- wurtzite zinc monoxide, Cu on the Zn site, charge 0, spin 1/2, about Cs symmetry, nucleus: Zn with 4 O at 1.96 to 1.99 Å, 3.17 Å from the atom with the most spin, mean of 2 alike: DD-PBE0 on HSE06 geometries (remark: its structure isn't quite that of the measured centre) ⁶⁷Zn electric quadrupole coupling e²qQ/h -3.79 MHz, integrated spin magnetization in the atom's Voronoi volume 0.001 electrons